Computed values

Rh$_{2}$FeCr (Pmmm, orthorhombic) | SevenNet-0 (machine-learned potential) (remark: doubtful: it relaxed to a cell whose proportions differ from the given one's by over 8%) | volume 13.7 Å³ per atom